{"formula": "the aqueous cleavage of the Si-H bond of SiH2(SiH3)-H (a cluster model of silicon) by HF2⁻", "case": "3 further explicit waters, etchant at 1 mol/L, associative path", "xc": "ωB97M-V/SMD//B3LYP-D4", "remark": "this method missed its lab check; the change with temperature is unreliable", "free energy of activation ΔG_act (80 °C, max. rise from reactants or any prior minimum) [kJ mol⁻¹]": 81.1, "common logarithm of the transition-state theory (TST) rate per bond per second in 1 molar etchant at 80 °C": 0.9}
{"formula": "aqueous cleavage of the Si-O bond of SiF3-OSO2OH (a cluster model of SiO2 in sulfuric acid) by HF", "case": "associative attack at 1 molar etchant, with 3 more water molecules included explicitly", "xc": "ωB97M-V/SMD//B3LYP-D4", "remark": "this method missed its lab check; the change with temperature is unreliable", "free energy of activation ΔG_act (80 °C, max. rise from reactants or any prior minimum) [kJ mol⁻¹]": 20.7, "common logarithm of the transition-state theory (TST) rate per bond per second in 1 molar etchant at 80 °C": 9.8}
{"formula": "reaction of H3O⁺(aq) with the low-k SiOCH model cluster Si(OH)3-CH3 that hydrolyzes the Si–C bond", "case": "1 M etchant, +3 explicit H2O, dissociative route", "xc": "ωB97M-V/SMD//B3LYP-D4", "remark": "this method missed its lab check; the change with temperature is unreliable; probably too high, as the hydronium must stay beside the bond", "free energy of activation ΔG_act (80 °C, max. rise from reactants or any prior minimum) [kJ mol⁻¹]": 188.1, "common logarithm of the transition-state theory (TST) rate per bond per second in 1 molar etchant at 80 °C": -15.0, "free energy of activation ΔG_act (160 °C, max. rise from reactants or any prior minimum) [kJ mol⁻¹]": 204.0, "common logarithm of the transition-state theory (TST) rate per bond per second in 1 molar etchant at 160 °C": -11.6}
{"formula": "the aqueous cleavage of the Si-O bond of Si(CH3)(OH)2-OH (a cluster model of a low-k organosilicate) by H3PO4", "case": "3 further explicit waters, etchant at 1 mol/L, associative path", "xc": "ωB97M-V/SMD//B3LYP-D4", "remark": "this method missed its lab check; the change with temperature is unreliable", "free energy of activation ΔG_act (80 °C, max. rise from reactants or any prior minimum) [kJ mol⁻¹]": 86.6, "common logarithm of the transition-state theory (TST) rate per bond per second in 1 molar etchant at 80 °C": 0.1, "free energy of activation ΔG_act (160 °C, max. rise from reactants or any prior minimum) [kJ mol⁻¹]": 103.6, "common logarithm of the transition-state theory (TST) rate per bond per second in 1 molar etchant at 160 °C": 0.5}
{"formula": "Si–N bond-breaking reaction between H3PO4 and Si(OH)3-NH2 (silicon nitride in the cluster approximation) under aqueous conditions", "case": "associative attack at 1 molar etchant, with 2 more water molecules included explicitly", "xc": "ωB97M-V/SMD//B3LYP-D4", "remark": "this method missed its lab check; the change with temperature is unreliable; ωB97M-V's Si-N barriers are far below those from measured etch rates", "free energy of activation ΔG_act (80 °C, max. rise from reactants or any prior minimum) [kJ mol⁻¹]": 28.9, "common logarithm of the transition-state theory (TST) rate per bond per second in 1 molar etchant at 80 °C": 8.6, "free energy of activation ΔG_act (160 °C, max. rise from reactants or any prior minimum) [kJ mol⁻¹]": 28.6, "common logarithm of the transition-state theory (TST) rate per bond per second in 1 molar etchant at 160 °C": 9.5}
{"formula": "Si-O bond breaking by the HF/H3O⁺ pair in the water-solvated Si(CH3)(OH)2-OH cluster model of a low-dielectric-constant organosilicate", "case": "3 additional explicit water molecules, 1 M preassociated etchant, associative pathway", "xc": "ωB97M-V/SMD//B3LYP-D4", "remark": "this method missed its lab check; the change with temperature is unreliable", "free energy of activation ΔG_act (80 °C, max. rise from reactants or any prior minimum) [kJ mol⁻¹]": 76.2, "log10 of the Eyring rate constant per bond (s⁻¹) at 80 °C and 1 M preassociated etchant": 1.6}
{"formula": "breaking of the Ge-O bond in a cluster model of GeO2, Ge(OH)3-OGeH3, on reaction with F⁻ in the aqueous phase", "case": "associative attack at 1 molar etchant, with 3 more water molecules included explicitly", "xc": "ωB97M-V/SMD//B3LYP-D4", "remark": "this method missed its lab check; the change with temperature is unreliable", "free energy of activation ΔG_act (80 °C, max. rise from reactants or any prior minimum) [kJ mol⁻¹]": 86.2, "common logarithm of the transition-state theory (TST) rate per bond per second in 1 molar etchant at 80 °C": 0.1}
{"formula": "silicon–bromine bond cleavage by NH3 in aqueous media on a halogen-etched silicon surface modeled as a Si(SiH3)3–Br cluster", "case": "associative attack at 1 molar etchant, with 3 more water molecules included explicitly", "xc": "ωB97M-V/SMD//B3LYP-D4", "remark": "this method missed its lab check; the change with temperature is unreliable", "free energy of activation ΔG_act (80 °C, max. rise from reactants or any prior minimum) [kJ mol⁻¹]": 49.9, "common logarithm of the transition-state theory (TST) rate per bond per second in 1 molar etchant at 80 °C": 5.5}
{"formula": "the aqueous cleavage of the Si-Si bond of SiH2(OH)-Si(OH)3 (a cluster model of silicon) by water", "case": "3 further explicit waters, in pure water, associative path", "xc": "ωB97M-V/SMD//B3LYP-D4", "remark": "this method missed its lab check; the change with temperature is unreliable", "free energy of activation ΔG_act (80 °C, max. rise from reactants or any prior minimum) [kJ mol⁻¹]": 119.4, "log10(k_Eyring/s⁻¹) per bond at 80 °C in pure water": -4.8, "free energy of activation ΔG_act (160 °C, max. rise from reactants or any prior minimum) [kJ mol⁻¹]": 134.7, "log10(k_Eyring/s⁻¹) per bond at 160 °C in pure water": -3.3}
{"formula": "water-induced Ga–O bond scission in aqueous Ga(OH)F(H2O)-OGa(OH)2(H2O) (a molecular model of Ga2O3)", "case": "pure-water hydrolysis, 3 explicit water molecules added", "xc": "ωB97M-V/SMD//B3LYP-D4", "remark": "this method missed its lab check; the change with temperature is unreliable; the metal has fewer neighbors than in many solids, so may react far more easily than its film; the metal may hold too few waters; ωB97M-V's barriers on metals are below measured ones; forms with a further bridge, which can be much lower, were left out", "free energy of activation ΔG_act (80 °C, max. rise from reactants or any prior minimum) [kJ mol⁻¹]": 29.3, "log10(k_Eyring/s⁻¹) per bond at 80 °C in pure water": 8.5, "free energy of activation ΔG_act (160 °C, max. rise from reactants or any prior minimum) [kJ mol⁻¹]": 45.9, "log10(k_Eyring/s⁻¹) per bond at 160 °C in pure water": 7.4}
{"formula": "Ga-N bond breaking by NH3(aq) in GaN modeled as a Ga(OH)2(H2O)-NHGa(OH)2(H2O) cluster", "case": "3 additional explicit water molecules, 1 M etchant, pathway in which the metal first binds the incoming group", "xc": "ωB97M-V/SMD//B3LYP-D4", "remark": "this method missed its lab check; the change with temperature is unreliable; the metal has fewer neighbors than in many solids, so may react far more easily than its film; the metal may hold too few waters; ωB97M-V's barriers on metals are below measured ones; forms with a further bridge, which can be much lower, were left out", "free energy of activation ΔG_act (80 °C, max. rise from reactants or any prior minimum) [kJ mol⁻¹]": 57.7, "common logarithm of the transition-state theory (TST) rate per bond per second in 1 molar etchant at 80 °C": 4.3}
{"formula": "Si–Si bond rupture on H₂O attack in aqueous medium (silicon represented by the cluster SiH2(SiH3)–SiH3)", "case": "direct pathway with no adduct intermediate, in pure water, 3 extra water molecules treated explicitly", "xc": "ωB97M-V/SMD//B3LYP-D4", "remark": "this method missed its lab check; the change with temperature is unreliable", "free energy of activation ΔG_act (80 °C, max. rise from reactants or any prior minimum) [kJ mol⁻¹]": 139.1, "log10(k_Eyring/s⁻¹) per bond at 80 °C in pure water": -7.7, "free energy of activation ΔG_act (160 °C, max. rise from reactants or any prior minimum) [kJ mol⁻¹]": 151.3, "log10(k_Eyring/s⁻¹) per bond at 160 °C in pure water": -5.3}
{"formula": "splitting of Si(OSiH3)3-OH (model cluster for SiO2) at its Si–O bond by the HF2⁻ anion together with the NH4⁺ cation in aqueous medium", "case": "3 additional explicit water molecules, 1 M preassociated etchant, associative pathway", "xc": "ωB97M-V/SMD//B3LYP-D4", "remark": "this method missed its lab check; the change with temperature is unreliable", "free energy of activation ΔG_act (80 °C, max. rise from reactants or any prior minimum) [kJ mol⁻¹]": 60.6, "log10 of the Eyring rate constant per bond (s⁻¹) at 80 °C and 1 M preassociated etchant": 3.9}
{"formula": "aqueous cleavage of the In-O bond of In(OH)2(H2O)-OZn(OH)(H2O)2 (a cluster model of an oxide of In, Ga, Zn or Sn, such as IGZO or ITO) by HF", "case": "3 additional explicit water molecules, 1 M etchant, pathway in which the metal first binds the incoming group", "xc": "ωB97M-V/SMD//B3LYP-D4", "remark": "this method missed its lab check; the change with temperature is unreliable; the metal has fewer neighbors than in many solids, so may react far more easily than its film; the metal may hold too few waters; ωB97M-V's barriers on metals are below measured ones; forms with a further bridge, which can be much lower, were left out", "free energy of activation ΔG_act (80 °C, max. rise from reactants or any prior minimum) [kJ mol⁻¹]": 43.1, "common logarithm of the transition-state theory (TST) rate per bond per second in 1 molar etchant at 80 °C": 6.5}
{"formula": "neutral Si–N hydrolysis of Si(NH2)3-NHSi(NH2)3 (Si3N4 cluster model) in water", "case": "associative reaction in pure water with 3 more waters included explicitly", "xc": "ωB97M-V/SMD//B3LYP-D4", "remark": "this method missed its lab check; the change with temperature is unreliable; ωB97M-V's Si-N barriers are far below those from measured etch rates", "free energy of activation ΔG_act (80 °C, max. rise from reactants or any prior minimum) [kJ mol⁻¹]": 82.2, "log10(k_Eyring/s⁻¹) per bond at 80 °C in pure water": 0.7, "free energy of activation ΔG_act (160 °C, max. rise from reactants or any prior minimum) [kJ mol⁻¹]": 97.2, "log10(k_Eyring/s⁻¹) per bond at 160 °C in pure water": 1.2}
{"formula": "the aqueous cleavage of the Si-O bond of SiF3-OPO(OH)2 (a cluster model of phosphosilicate glass) by HF", "case": "3 further explicit waters, etchant at 1 mol/L, associative path", "xc": "ωB97M-V/SMD//B3LYP-D4", "remark": "this method missed its lab check; the change with temperature is unreliable", "free energy of activation ΔG_act (80 °C, max. rise from reactants or any prior minimum) [kJ mol⁻¹]": 39.9, "common logarithm of the transition-state theory (TST) rate per bond per second in 1 molar etchant at 80 °C": 7.0}
{"formula": "Ge–Ge bond rupture on NH2O⁻ attack in aqueous medium (germanium represented by the cluster Ge(GeH3)(OH)2–GeH3)", "case": "associative attack at 1 molar etchant, with 3 more water molecules included explicitly", "xc": "ωB97M-V/SMD//B3LYP-D4", "remark": "this method missed its lab check; the change with temperature is unreliable; ωB97M-V's barriers for Ge and SiGe are far above those from measured etch rates", "free energy of activation ΔG_act (80 °C, max. rise from reactants or any prior minimum) [kJ mol⁻¹]": 80.0, "common logarithm of the transition-state theory (TST) rate per bond per second in 1 molar etchant at 80 °C": 1.0}
{"formula": "the aqueous oxidation of the Si-Si bond of SiH(OSiH3)(SiH3)-SiH3 (a cluster model of silicon's native oxide) by HO2⁻", "case": "3 further explicit waters, etchant at 1 mol/L, multistep oxidation", "xc": "ωB97M-V/SMD//B3LYP-D4", "remark": "this method missed its lab check; the change with temperature is unreliable", "free energy of activation ΔG_act (80 °C, max. rise from reactants or any prior minimum) [kJ mol⁻¹]": 37.8, "common logarithm of the transition-state theory (TST) rate per bond per second in 1 molar etchant at 80 °C": 7.3}
{"formula": "aqueous cleavage of the Ga-O bond of Ga(OH)2(H2O)-OSn(OH)3 (a cluster model of an oxide of In, Ga, Zn or Sn, such as IGZO or ITO) by water", "case": "pure-water hydrolysis, 3 explicit water molecules added", "xc": "ωB97M-V/SMD//B3LYP-D4", "remark": "this method missed its lab check; the change with temperature is unreliable; the metal has fewer neighbors than in many solids, so may react far more easily than its film; the metal may hold too few waters; ωB97M-V's barriers on metals are below measured ones; forms with a further bridge, which can be much lower, were left out", "free energy of activation ΔG_act (80 °C, max. rise from reactants or any prior minimum) [kJ mol⁻¹]": 29.2, "log10(k_Eyring/s⁻¹) per bond at 80 °C in pure water": 8.5, "free energy of activation ΔG_act (160 °C, max. rise from reactants or any prior minimum) [kJ mol⁻¹]": 30.1, "log10(k_Eyring/s⁻¹) per bond at 160 °C in pure water": 9.3}
{"formula": "B-O bond breaking by aqueous H3PO4 etchant in a B(OH)2-OSi(OH)3 cluster model of BSG (borosilicate glass)", "case": "associative attack at 1 molar etchant, with 3 more water molecules included explicitly", "xc": "ωB97M-V/SMD//B3LYP-D4", "remark": "this method missed its lab check; the change with temperature is unreliable", "free energy of activation ΔG_act (80 °C, max. rise from reactants or any prior minimum) [kJ mol⁻¹]": 63.7, "common logarithm of the transition-state theory (TST) rate per bond per second in 1 molar etchant at 80 °C": 3.4, "free energy of activation ΔG_act (160 °C, max. rise from reactants or any prior minimum) [kJ mol⁻¹]": 81.3, "common logarithm of the transition-state theory (TST) rate per bond per second in 1 molar etchant at 160 °C": 3.2}
{"formula": "Si-Br bond cleavage in SiH2(SiH3)-Br (cluster model of halogen-etched Si) by aqueous OH⁻", "case": "extra explicit H2O: 3, etchant: 1 mol/L, pathway: direct, no adduct", "xc": "ωB97M-V/SMD//B3LYP-D4", "remark": "this method missed its lab check; the change with temperature is unreliable; rough, as its top isn't a saddle", "free energy of activation ΔG_act (80 °C, max. rise from reactants or any prior minimum) [kJ mol⁻¹]": 40.1, "common logarithm of the transition-state theory (TST) rate per bond per second in 1 molar etchant at 80 °C": 6.9}
{"formula": "splitting of Ga(OH)2(H2O)-OGa(OH)2(H2O) (model cluster for Ga2O3) at its Ga–O bond by the HF2⁻ anion together with the NH4⁺ cation in aqueous medium", "case": "microsolvated by 3 additional H2O, c(preassociated etchant) = 1 mol/L, entering ligand first adds to the metal center", "xc": "ωB97M-V/SMD//B3LYP-D4", "remark": "this method missed its lab check; the change with temperature is unreliable; the metal has fewer neighbors than in many solids, so may react far more easily than its film; the metal may hold too few waters; ωB97M-V's barriers on metals are below measured ones; forms with a further bridge, which can be much lower, were left out", "free energy of activation ΔG_act (80 °C, max. rise from reactants or any prior minimum) [kJ mol⁻¹]": 31.6, "log10 of the Eyring rate constant per bond (s⁻¹) at 80 °C and 1 M preassociated etchant": 8.2}
{"formula": "aqueous reaction GeH3-OH + HF2⁻ (Ge–O bond scission)", "case": "associative attack at 1 molar etchant, with 3 more water molecules included explicitly", "xc": "ωB97M-V/SMD//B3LYP-D4", "remark": "this method missed its lab check; the change with temperature is unreliable; rough, as its top isn't a saddle", "free energy of activation ΔG_act (80 °C, max. rise from reactants or any prior minimum) [kJ mol⁻¹]": 63.6, "common logarithm of the transition-state theory (TST) rate per bond per second in 1 molar etchant at 80 °C": 3.5}
{"formula": "Si–N bond-breaking reaction between HCl and Si(NHSiH3)3-NH2 (silicon nitride in the cluster approximation) under aqueous conditions", "case": "3 additional explicit water molecules, 1 M preassociated etchant, associative pathway", "xc": "ωB97M-V/SMD//B3LYP-D4", "remark": "this method missed its lab check; the change with temperature is unreliable; ωB97M-V's Si-N barriers are far below those from measured etch rates", "free energy of activation ΔG_act (80 °C, max. rise from reactants or any prior minimum) [kJ mol⁻¹]": 55.7, "log10 of the Eyring rate constant per bond (s⁻¹) at 80 °C and 1 M preassociated etchant": 4.6}
{"formula": "the aqueous cleavage of the Si-O bond of Si(OSiH3)2(CH3)-OSiH3 (a cluster model of a low-k organosilicate) by OH⁻ with N(CH3)4⁺", "case": "3 further explicit waters, etchant at 1 mol/L, its parts already together, associative path", "xc": "ωB97M-V/SMD//B3LYP-D4", "remark": "this method missed its lab check; the change with temperature is unreliable", "free energy of activation ΔG_act (80 °C, max. rise from reactants or any prior minimum) [kJ mol⁻¹]": 65.8, "log10 of the Eyring rate constant per bond (s⁻¹) at 80 °C and 1 M preassociated etchant": 3.1}
{"formula": "H3O⁺-promoted hydrolysis of the Si–F bond of SiH3-F in aqueous acid", "case": "associative attack at 1 molar etchant, with 3 more water molecules included explicitly", "xc": "ωB97M-V/SMD//B3LYP-D4", "remark": "this method missed its lab check; the change with temperature is unreliable; probably too high, as the hydronium must stay beside the bond", "free energy of activation ΔG_act (80 °C, max. rise from reactants or any prior minimum) [kJ mol⁻¹]": 80.5, "common logarithm of the transition-state theory (TST) rate per bond per second in 1 molar etchant at 80 °C": 1.0, "free energy of activation ΔG_act (160 °C, max. rise from reactants or any prior minimum) [kJ mol⁻¹]": 92.7, "common logarithm of the transition-state theory (TST) rate per bond per second in 1 molar etchant at 160 °C": 1.8}
{"formula": "aqueous cleavage of the Si-Si bond of SiH(OH)-SiH2 in the ring SiH(OH)(SiH2)4 (a cluster model of amorphous silicon) by water", "case": "direct pathway with no adduct intermediate, in pure water, 3 extra water molecules treated explicitly", "xc": "ωB97M-V/SMD//B3LYP-D4", "remark": "this method missed its lab check; the change with temperature is unreliable", "free energy of activation ΔG_act (80 °C, max. rise from reactants or any prior minimum) [kJ mol⁻¹]": 95.3, "log10(k_Eyring/s⁻¹) per bond at 80 °C in pure water": -1.2, "free energy of activation ΔG_act (160 °C, max. rise from reactants or any prior minimum) [kJ mol⁻¹]": 109.8, "log10(k_Eyring/s⁻¹) per bond at 160 °C in pure water": -0.3}
{"formula": "reaction of F⁻(aq) with the low-k SiOCH model cluster Si(CH3)3-OSiH3 that breaks the Si–O bond", "case": "associative attack at 1 molar etchant, with 3 more water molecules included explicitly", "xc": "ωB97M-V/SMD//B3LYP-D4", "remark": "this method missed its lab check; the change with temperature is unreliable", "free energy of activation ΔG_act (80 °C, max. rise from reactants or any prior minimum) [kJ mol⁻¹]": 97.0, "common logarithm of the transition-state theory (TST) rate per bond per second in 1 molar etchant at 80 °C": -1.5}
{"formula": "aqueous cleavage of the In-O bond of In(OH)2(H2O)-OZn(OH)(H2O)2 (a cluster model of an oxide of In, Ga, Zn or Sn, such as IGZO or ITO) by HCl", "case": "microsolvated by 3 additional H2O, c(preassociated etchant) = 1 mol/L, entering ligand first adds to the metal center", "xc": "ωB97M-V/SMD//B3LYP-D4", "remark": "this method missed its lab check; the change with temperature is unreliable; the metal has fewer neighbors than in many solids, so may react far more easily than its film; the metal may hold too few waters; ωB97M-V's barriers on metals are below measured ones; forms with a further bridge, which can be much lower, were left out", "free energy of activation ΔG_act (80 °C, max. rise from reactants or any prior minimum) [kJ mol⁻¹]": 29.6, "log10 of the Eyring rate constant per bond (s⁻¹) at 80 °C and 1 M preassociated etchant": 8.5}
{"formula": "aqueous cleavage of the Sb-O bond of Sb(OH)2-OSb(OH)2 (a cluster model of the native oxide of a III-V compound of Sb) by HF", "case": "associative attack at 1 molar etchant, with 3 more water molecules included explicitly", "xc": "ωB97M-V/SMD//B3LYP-D4", "remark": "this method missed its lab check; the change with temperature is unreliable", "Δ‡G at 80 °C (greatest increase from the reactants or any preceding local minimum, counting those off the path) [kJ mol⁻¹]": 50.4, "common logarithm of the transition-state theory (TST) rate per bond per second in 1 molar etchant at 80 °C": 5.4}
{"formula": "the aqueous cleavage of the Si-O bond of Si(OSiH3)2(OH)-OSiH3 (a cluster model of SiO2) by H2PO4⁻", "case": "3 further explicit waters, etchant at 1 mol/L, associative path", "xc": "ωB97M-V/SMD//B3LYP-D4", "remark": "this method missed its lab check; the change with temperature is unreliable", "free energy of activation ΔG_act (80 °C, max. rise from reactants or any prior minimum) [kJ mol⁻¹]": 70.5, "common logarithm of the transition-state theory (TST) rate per bond per second in 1 molar etchant at 80 °C": 2.4, "free energy of activation ΔG_act (160 °C, max. rise from reactants or any prior minimum) [kJ mol⁻¹]": 88.4, "common logarithm of the transition-state theory (TST) rate per bond per second in 1 molar etchant at 160 °C": 2.3}
{"formula": "Si-H bond oxidation by HO2⁻ in water (Si cluster model Si(SiH3)F2-H)", "case": "with 3 extra water molecules treated explicitly, 1 mol L⁻¹ etchant, oxidation via a multistep mechanism", "xc": "ωB97M-V/SMD//B3LYP-D4", "remark": "this method missed its lab check; the change with temperature is unreliable; probably too high, as this functional overestimates saddles with a long O-O bond", "free energy of activation ΔG_act (80 °C, max. rise from reactants or any prior minimum) [kJ mol⁻¹]": 74.0, "common logarithm of the transition-state theory (TST) rate per bond per second in 1 molar etchant at 80 °C": 1.9}